Simulation summary

DFT-r2SCAN gives ZnGa2GeN4 [I-4, no. 82] (temperature: 300, grain: 20) a lattice thermal conductivity in its best direction at 300 K by the Boltzmann equation in r2SCAN of 87.58 W/(m K), a mean lattice thermal conductivity with one isotope of each element at 300 K by the Boltzmann equation in r2SCAN of 97.50 W/(m K), a share of the heat-carrying phonons' scattering that is by four-phonon collisions at 300 K by the Boltzmann equation in r2SCAN of 3.3 %, a free path beyond which half of the heat is carried at 300 K by the Boltzmann equation in r2SCAN of 371.3 nm, a lattice thermal conductivity along a at 300 K by the Boltzmann equation in r2SCAN of 87.58 W/(m K) and a lattice thermal conductivity along b at 300 K by the Boltzmann equation in r2SCAN of 87.58 W/(m K).
DFT-r2SCAN predicts that potassium nickel fluoride (KNiF5) [P2_12_12_1, no. 19] (temperature: 300) has a lattice thermal conductivity in its best direction at 300 K by the Boltzmann equation in r2SCAN of 1.19 W/(m K), a mean lattice thermal conductivity with one isotope of each element at 300 K by the Boltzmann equation in r2SCAN of 0.87 W/(m K), a share of the heat-carrying phonons' scattering that is by four-phonon collisions at 300 K by the Boltzmann equation in r2SCAN of 15.0 %, a free path beyond which half of the heat is carried at 300 K by the Boltzmann equation in r2SCAN of 6.9 nm, a lattice thermal conductivity along a at 300 K by the Boltzmann equation in r2SCAN of 0.72 W/(m K) and a lattice thermal conductivity along b at 300 K by the Boltzmann equation in r2SCAN of 0.70 W/(m K).
r2SCAN+rVV10 gives Y3NTe3 [P2_1/c, no. 14] a lattice thermal conductivity in its best direction at 300 K by the Boltzmann equation in r2SCAN of 1.69 W/(m K).
DFT-r2SCAN gives silver gold oxide (AgAu3O6) [P1, no. 1] (temperature: 300) a lattice thermal conductivity in its best direction at 300 K by the Boltzmann equation in r2SCAN of 41.04 W/(m K), a mean lattice thermal conductivity with one isotope of each element at 300 K by the Boltzmann equation in r2SCAN of 30.01 W/(m K), a share of the heat-carrying phonons' scattering that is by four-phonon collisions at 300 K by the Boltzmann equation in r2SCAN of 4.6 %, a free path beyond which half of the heat is carried at 300 K by the Boltzmann equation in r2SCAN of 134.7 nm, a lattice thermal conductivity along a at 300 K by the Boltzmann equation in r2SCAN of 31.51 W/(m K) and a lattice thermal conductivity along b at 300 K by the Boltzmann equation in r2SCAN of 37.33 W/(m K).
DFT-r2SCAN predicts that Cs4HgGa12Sb6P4 [R3, no. 146] has a lattice thermal conductivity in its best direction at 300 K by the Boltzmann equation in r2SCAN of 0.85 W/(m K).
DFT-r2SCAN gives MgAs2O6 [P-31m, no. 162] (temperature: 300) a lattice thermal conductivity in its best direction at 300 K by the Boltzmann equation in r2SCAN of 24.79 W/(m K), a mean lattice thermal conductivity with one isotope of each element at 300 K by the Boltzmann equation in r2SCAN of 19.82 W/(m K), a share of the heat-carrying phonons' scattering that is by four-phonon collisions at 300 K by the Boltzmann equation in r2SCAN of 4.0 %, a free path beyond which half of the heat is carried at 300 K by the Boltzmann equation in r2SCAN of 44.6 nm, a lattice thermal conductivity along a at 300 K by the Boltzmann equation in r2SCAN of 24.79 W/(m K) and a lattice thermal conductivity along b at 300 K by the Boltzmann equation in r2SCAN of 24.79 W/(m K).
r2SCAN+rVV10 gives cadmium beryllium telluride (CdBe4Te5) [I-4m2, no. 119] (temperature: 300) a lattice thermal conductivity in its best direction at 300 K by the Boltzmann equation in r2SCAN of 13.76 W/(m K), a mean lattice thermal conductivity with one isotope of each element at 300 K by the Boltzmann equation in r2SCAN of 11.97 W/(m K), a share of the heat-carrying phonons' scattering that is by four-phonon collisions at 300 K by the Boltzmann equation in r2SCAN of 10.8 %, a free path beyond which half of the heat is carried at 300 K by the Boltzmann equation in r2SCAN of 53.8 nm, a lattice thermal conductivity along a at 300 K by the Boltzmann equation in r2SCAN of 13.76 W/(m K) and a lattice thermal conductivity along b at 300 K by the Boltzmann equation in r2SCAN of 13.76 W/(m K).
DFT-r2SCAN predicts that Si has a lattice thermal conductivity in its best direction at 300 K by the Boltzmann equation in r2SCAN of 159.71 W/(m K).
DFT-r2SCAN predicts that scandium oxide (Sc2O3) [R-3c, no. 167] (temperature: 300, grain: 20) has a lattice thermal conductivity in its best direction at 300 K by the Boltzmann equation in r2SCAN of 15.83 W/(m K), a mean lattice thermal conductivity with one isotope of each element at 300 K by the Boltzmann equation in r2SCAN of 15.80 W/(m K), a share of the heat-carrying phonons' scattering that is by four-phonon collisions at 300 K by the Boltzmann equation in r2SCAN of 3.6 %, a free path beyond which half of the heat is carried at 300 K by the Boltzmann equation in r2SCAN of 51.6 nm, a lattice thermal conductivity along a at 300 K by the Boltzmann equation in r2SCAN of 15.83 W/(m K) and a lattice thermal conductivity along b at 300 K by the Boltzmann equation in r2SCAN of 15.83 W/(m K). Experiment gives Sc2O3 (cubic, Ia-3) a thermal conductivity of 18 W/(m K).
r2SCAN+rVV10 predicts that MgZn4S5 [I-4] (temperature: 300) has a lattice thermal conductivity in its best direction at 300 K by the Boltzmann equation in r2SCAN of 21.71 W/(m K), a mean lattice thermal conductivity with one isotope of each element at 300 K by the Boltzmann equation in r2SCAN of 22.25 W/(m K), a share of the heat-carrying phonons' scattering that is by four-phonon collisions at 300 K by the Boltzmann equation in r2SCAN of 13.5 %, a free path beyond which half of the heat is carried at 300 K by the Boltzmann equation in r2SCAN of 308.8 nm, a lattice thermal conductivity along a at 300 K by the Boltzmann equation in r2SCAN of 21.71 W/(m K) and a lattice thermal conductivity along b at 300 K by the Boltzmann equation in r2SCAN of 21.71 W/(m K).
DFT-r2SCAN predicts that intermetallic LaNiBi [F-43m, no. 216] (temperature: 300) has a lattice thermal conductivity in its best direction at 300 K by the Boltzmann equation in r2SCAN of 3.40 W/(m K), a mean lattice thermal conductivity with one isotope of each element at 300 K by the Boltzmann equation in r2SCAN of 3.41 W/(m K), a share of the heat-carrying phonons' scattering that is by four-phonon collisions at 300 K by the Boltzmann equation in r2SCAN of 21.7 %, a free path beyond which half of the heat is carried at 300 K by the Boltzmann equation in r2SCAN of 11.5 nm, a lattice thermal conductivity along a at 300 K by the Boltzmann equation in r2SCAN of 3.40 W/(m K) and a lattice thermal conductivity along b at 300 K by the Boltzmann equation in r2SCAN of 3.40 W/(m K).
r2SCAN+rVV10 gives chalcopyrite MgSnAs2 [I-42d] (temperature: 300) a lattice thermal conductivity in its best direction at 300 K by the Boltzmann equation in r2SCAN of 13.36 W/(m K), a mean lattice thermal conductivity with one isotope of each element at 300 K by the Boltzmann equation in r2SCAN of 13.26 W/(m K), a share of the heat-carrying phonons' scattering that is by four-phonon collisions at 300 K by the Boltzmann equation in r2SCAN of 11.1 %, a free path beyond which half of the heat is carried at 300 K by the Boltzmann equation in r2SCAN of 274.1 nm, a lattice thermal conductivity along a at 300 K by the Boltzmann equation in r2SCAN of 12.82 W/(m K) and a lattice thermal conductivity along b at 300 K by the Boltzmann equation in r2SCAN of 12.82 W/(m K).
DFT-r2SCAN predicts that potassium lutetium magnesium sulfide (KLuMg6S8) [R-3m, no. 166] (temperature: 300) has a lattice thermal conductivity in its best direction at 300 K by the Boltzmann equation in r2SCAN of 13.11 W/(m K), a mean lattice thermal conductivity with one isotope of each element at 300 K by the Boltzmann equation in r2SCAN of 9.96 W/(m K), a share of the heat-carrying phonons' scattering that is by four-phonon collisions at 300 K by the Boltzmann equation in r2SCAN of 11.8 %, a free path beyond which half of the heat is carried at 300 K by the Boltzmann equation in r2SCAN of 30.4 nm, a lattice thermal conductivity along a at 300 K by the Boltzmann equation in r2SCAN of 13.11 W/(m K) and a lattice thermal conductivity along b at 300 K by the Boltzmann equation in r2SCAN of 13.11 W/(m K).
DFT-r2SCAN gives ZnGeN2 [P-4m2, no. 115] (temperature: 300) a lattice thermal conductivity in its best direction at 300 K by the Boltzmann equation in r2SCAN of 78.18 W/(m K), a mean lattice thermal conductivity with one isotope of each element at 300 K by the Boltzmann equation in r2SCAN of 86.47 W/(m K), a share of the heat-carrying phonons' scattering that is by four-phonon collisions at 300 K by the Boltzmann equation in r2SCAN of 3.5 %, a free path beyond which half of the heat is carried at 300 K by the Boltzmann equation in r2SCAN of 236.2 nm, a lattice thermal conductivity along a at 300 K by the Boltzmann equation in r2SCAN of 78.18 W/(m K) and a lattice thermal conductivity along b at 300 K by the Boltzmann equation in r2SCAN of 78.18 W/(m K).
DFT-r2SCAN predicts that YRh(BO3)2 [R-3, no. 148] (temperature: 300) has a lattice thermal conductivity in its best direction at 300 K by the Boltzmann equation in r2SCAN of 14.95 W/(m K), a mean lattice thermal conductivity with one isotope of each element at 300 K by the Boltzmann equation in r2SCAN of 14.17 W/(m K), a share of the heat-carrying phonons' scattering that is by four-phonon collisions at 300 K by the Boltzmann equation in r2SCAN of 4.0 %, a free path beyond which half of the heat is carried at 300 K by the Boltzmann equation in r2SCAN of 58.7 nm, a lattice thermal conductivity along a at 300 K by the Boltzmann equation in r2SCAN of 14.95 W/(m K) and a lattice thermal conductivity along b at 300 K by the Boltzmann equation in r2SCAN of 14.95 W/(m K).
DFT-r2SCAN gives CuPt-ordered Ga0.5Al0.5As (temperature: 300) a lattice thermal conductivity in its best direction at 300 K by the Boltzmann equation in r2SCAN of 45.19 W/(m K), a mean lattice thermal conductivity with one isotope of each element at 300 K by the Boltzmann equation in r2SCAN of 43.68 W/(m K), a share of the heat-carrying phonons' scattering that is by four-phonon collisions at 300 K by the Boltzmann equation in r2SCAN of 10.0 %, a free path beyond which half of the heat is carried at 300 K by the Boltzmann equation in r2SCAN of 183.4 nm, a lattice thermal conductivity along a at 300 K by the Boltzmann equation in r2SCAN of 45.19 W/(m K) and a lattice thermal conductivity along b at 300 K by the Boltzmann equation in r2SCAN of 45.19 W/(m K). Measurements on Ga0.5Al0.5As (alloy, F-43m) find a thermal conductivity of 11 W/(m K) (alloy).
r2SCAN+rVV10 predicts that WBSe3 [P-3m1] has a lattice thermal conductivity in its best direction at 300 K by the Boltzmann equation in r2SCAN of 74.38 W/(m K).
DFT-r2SCAN predicts that BeGe2O5 [Pnnm, no. 58] (temperature: 300) has a lattice thermal conductivity in its best direction at 300 K by the Boltzmann equation in r2SCAN of 20.86 W/(m K), a mean lattice thermal conductivity with one isotope of each element at 300 K by the Boltzmann equation in r2SCAN of 18.66 W/(m K), a share of the heat-carrying phonons' scattering that is by four-phonon collisions at 300 K by the Boltzmann equation in r2SCAN of 5.9 %, a free path beyond which half of the heat is carried at 300 K by the Boltzmann equation in r2SCAN of 109.8 nm, a lattice thermal conductivity along a at 300 K by the Boltzmann equation in r2SCAN of 14.98 W/(m K) and a lattice thermal conductivity along b at 300 K by the Boltzmann equation in r2SCAN of 18.49 W/(m K).
DFT-r2SCAN predicts that AgCu2PSe4 [Pmn21] (temperature: 300) has a lattice thermal conductivity in its best direction at 300 K by the Boltzmann equation in r2SCAN of 0.88 W/(m K), a mean lattice thermal conductivity with one isotope of each element at 300 K by the Boltzmann equation in r2SCAN of 0.80 W/(m K), a share of the heat-carrying phonons' scattering that is by four-phonon collisions at 300 K by the Boltzmann equation in r2SCAN of 21.6 %, a free path beyond which half of the heat is carried at 300 K by the Boltzmann equation in r2SCAN of 39.6 nm, a lattice thermal conductivity along a at 300 K by the Boltzmann equation in r2SCAN of 0.83 W/(m K) and a lattice thermal conductivity along b at 300 K by the Boltzmann equation in r2SCAN of 0.69 W/(m K).
r2SCAN+rVV10 gives Cu2ZnGe5P8 [C2] (temperature: 300) a lattice thermal conductivity in its best direction at 300 K by the Boltzmann equation in r2SCAN of 37.94 W/(m K), a mean lattice thermal conductivity with one isotope of each element at 300 K by the Boltzmann equation in r2SCAN of 39.96 W/(m K), a share of the heat-carrying phonons' scattering that is by four-phonon collisions at 300 K by the Boltzmann equation in r2SCAN of 9.2 %, a free path beyond which half of the heat is carried at 300 K by the Boltzmann equation in r2SCAN of 350.5 nm, a lattice thermal conductivity along a at 300 K by the Boltzmann equation in r2SCAN of 37.83 W/(m K) and a lattice thermal conductivity along b at 300 K by the Boltzmann equation in r2SCAN of 34.81 W/(m K).
DFT-r2SCAN gives calcite-type GaBO3 (temperature: 300) a lattice thermal conductivity in its best direction at 300 K by the Boltzmann equation in r2SCAN of 17.52 W/(m K), a mean lattice thermal conductivity with one isotope of each element at 300 K by the Boltzmann equation in r2SCAN of 17.59 W/(m K), a share of the heat-carrying phonons' scattering that is by four-phonon collisions at 300 K by the Boltzmann equation in r2SCAN of 3.0 %, a free path beyond which half of the heat is carried at 300 K by the Boltzmann equation in r2SCAN of 37.8 nm, a lattice thermal conductivity along a at 300 K by the Boltzmann equation in r2SCAN of 17.10 W/(m K) and a lattice thermal conductivity along b at 300 K by the Boltzmann equation in r2SCAN of 17.10 W/(m K).
DFT-r2SCAN predicts that BaSnGeSbAs [P4_2, no. 77] (temperature: 300) has a lattice thermal conductivity in its best direction at 300 K by the Boltzmann equation in r2SCAN of 0.47 W/(m K), a mean lattice thermal conductivity with one isotope of each element at 300 K by the Boltzmann equation in r2SCAN of 0.46 W/(m K), a share of the heat-carrying phonons' scattering that is by four-phonon collisions at 300 K by the Boltzmann equation in r2SCAN of 22.1 %, a free path beyond which half of the heat is carried at 300 K by the Boltzmann equation in r2SCAN of 15.3 nm, a lattice thermal conductivity along a at 300 K by the Boltzmann equation in r2SCAN of 0.47 W/(m K) and a lattice thermal conductivity along b at 300 K by the Boltzmann equation in r2SCAN of 0.47 W/(m K).
DFT-r2SCAN gives zinc beryllium sulfide (Zn3BeS4) [P-43m, no. 215] (temperature: 300) a lattice thermal conductivity in its best direction at 300 K by the Boltzmann equation in r2SCAN of 18.01 W/(m K), a mean lattice thermal conductivity with one isotope of each element at 300 K by the Boltzmann equation in r2SCAN of 19.39 W/(m K), a share of the heat-carrying phonons' scattering that is by four-phonon collisions at 300 K by the Boltzmann equation in r2SCAN of 9.2 %, a free path beyond which half of the heat is carried at 300 K by the Boltzmann equation in r2SCAN of 160.0 nm, a lattice thermal conductivity along a at 300 K by the Boltzmann equation in r2SCAN of 18.01 W/(m K) and a lattice thermal conductivity along b at 300 K by the Boltzmann equation in r2SCAN of 18.01 W/(m K).
r2SCAN+rVV10 gives CuGe2O5 [Pmma] (temperature: 300) (remark: without scattering by spins) a lattice thermal conductivity in its best direction at 300 K by the Boltzmann equation in r2SCAN of 27.94 W/(m K), a mean lattice thermal conductivity with one isotope of each element at 300 K by the Boltzmann equation in r2SCAN of 12.13 W/(m K), a lattice thermal conductivity along a at 300 K by the Boltzmann equation in r2SCAN of 4.79 W/(m K), a lattice thermal conductivity along b at 300 K by the Boltzmann equation in r2SCAN of 27.94 W/(m K) and a lattice thermal conductivity along c at 300 K by the Boltzmann equation in r2SCAN of 2.99 W/(m K).